Simulation summary

compound, symmetry, method, AFQMC correction to the cohesive energy [eV per atom]
BaGe6N8, "Imm2, no. 44", AFQMC on cohesion (against r2SCAN), 0.09
BiSbTeSe2, "R3m, no. 160", AFQMC on cohesion (against r2SCAN+rVV10), -0.03
Si2N3H, "Cmc2_1, no. 36", AFQMC on cohesion (against r2SCAN), 0.07
AgMg2InTe4, "I-42m, no. 121", AFQMC on cohesion (against r2SCAN), 0.04
LiCdSb, "F-43m, no. 216", AFQMC on cohesion (against r2SCAN), 0.12
CaAl2As2O7, "R32, no. 155", AFQMC on cohesion (against r2SCAN), -0.02
BaSrNBr, R3m, AFQMC on cohesion (against r2SCAN), -0.08
B1 CaPo, -, AFQMC on cohesion (against r2SCAN), 0.00
Rb2Mg2S3, "C2/m, no. 12", AFQMC on cohesion (against r2SCAN), 0.02
K3O(NO2), "I4cm, no. 108", AFQMC on cohesion (against r2SCAN), -0.04
RbBiO2, "C2/c, no. 15", AFQMC on cohesion (against r2SCAN), 0.04
CaInO2Cl, C2/m, AFQMC on cohesion (against r2SCAN), -0.03